DFT results

## AlBP2 (space group No. 187)
rev-vdW-DF2 results
density of states within about 0.4 eV of the Fermi energy: 0.291 states/eV per atom

## Ni10Zn3Si3 (space group No. 38), +1.5% biaxial strain in the (010) plane
DFT (r2SCAN) results
density of states within about 0.4 eV of the Fermi energy: 0.503 states/eV per atom

## GaAlNAs (space group No. 156), -1% biaxial strain in the (0001) plane
DFT (PBE) results
density of states within about 0.4 eV of the Fermi energy: 0.117 states/eV per atom
E_strained − E_unstrained: 1.836 meV/atom
mean in-plane stress (negative in compression): -1.756 GPa

## Co3InN (space group Pm-3m), no spin
DFT (PBE) results
density of states within about 0.4 eV of the Fermi energy: 1.174 states/eV per atom

## TaWC2 (space group No. 12)
DFT (PBEsol) results
density of states within about 0.4 eV of the Fermi energy: 0.391 states/eV per atom

## titanium aluminum carbide 312 MAX phase, +1% biaxial strain in the (0001) plane, other dimensions held
DFT (PBEsol) results
density of states within about 0.4 eV of the Fermi energy: 0.323 states/eV per atom
E_strained − E_unstrained: 3.363 meV/atom
mean in-plane stress (negative in compression): 4.322 GPa

## ReMo3Se8 (space group No. 44)
r²SCAN+rVV10 results
density of states within about 0.4 eV of the Fermi energy: 0.219 states/eV per atom

## VW2MoS8 (space group No. 156), at 1.5 GPa
DFT (LDA) results
density of states within about 0.4 eV of the Fermi energy: 0.207 states/eV per atom
largest atomic spin magnetic moment: 0.000 Bohr magnetons